Simulation summary

AuBa$_{2}$Sb in #38
functional: DFT (r2SCAN)
calculated band gap: 0.0 eV

CdCs$_{2}$Br in #63
functional: PET-MAD-S 1.6 (machine-learned potential)
shear modulus (Hill average): 4.96 GPa
Young's modulus (Hill average): 12.42 GPa
highest zone-centre vibration of the computed cell: 129.4 cm⁻¹
Poisson's ratio (Hill average): 0.251
longitudinal speed of sound in a polycrystal: 2.010 km/s
transverse speed of sound in a polycrystal: 1.159 km/s